First-principles data

| Formula | System | Theory | Shortest Bi–S bond length, q = +5 [Å] | off-center distance of the Bi dopant, charge state +5 [Å] | Shortest Bi–S bond length, q = +4 [Å] | off-center distance of the Bi dopant, charge state +4 [Å] | Shortest Bi–S bond length, q = +3 [Å] | off-center distance of the Bi dopant, charge state +3 [Å] |
|---|---|---|---|---|---|---|---|---|
| 1T-hafnium disulfide | Bi_{S} center | DD-RSH-CAM | 2.58 | 2.40 | 2.66 | 2.12 | 2.71 | 1.84 |